Crystal & Space group & Case & Functional & Surface energy [J/m2] \\
\hline
CuNiSeTe & R3m & (11-20) surface, 7.3 Å film & DFT-PBEsol & 0.33 \\